| formula | space group | case | theory | remark | result | observed |
|---|---|---|---|---|---|---|
| Ta3Mo | - | (001) film, about 11 Å thick ({332} on the underlying cubic axes) | HISS | - | work function 3.97 eV | - |
| rutile TiO2 | P42/mnm | - | HISS | - | theoretical widest gap near the Fermi level 4.100 eV; theoretical gap between filled and empty levels 4.100 eV | band gap = 3.0 eV (rutile, bulk) |
| VWCr2 | P4/mmm | neutral V-on-W antisite, 32-atom cell | HSE06 | - | density of states within about 0.4 eV of the Fermi level 0.518 states/eV per atom | - |
| monoclinic NaAlSe$_2$ (sodium aluminum selenide) | C2/c, no. 15 | (010) slab, 4.4-Å-thick slab | HSE06 | - | electron affinity 2.47 eV | - |
| orthorhombic Pb$_3$S$_2$Se (010) | Immm, no. 71 | 12.0-Å-thick slab | HISS | - | theoretical smallest direct gap 2.029 eV | - |
| orthorhombic SrCaAuN (strontium calcium gold nitride) | Cmcm, no. 63 | (001) slab, 9.8-Å-thick slab | r²SCAN | - | mean distance to the nearest neighbour 2.584 Å; distance between the film's outermost nuclei 7.465 Å; shortest distance between two atoms 2.397 Å | - |
| Mg5ZnGeO8 | Immm | - | PBE0 | doubtful: it includes the strain energy of another functional's geometry | energy of mixing from Mg6GeO8 and Zn6GeO8 in the Fm-3m structure -1.148 meV/atom | - |
| rhombohedral ordered Cd$_{0.5}$Hg$_{0.5}$S (10$\bar{1}$0) | R$\bar{3}$m, no. 166 | 7.1-Å-thick slab | PBEsol | - | ionization energy 5.02 eV | - |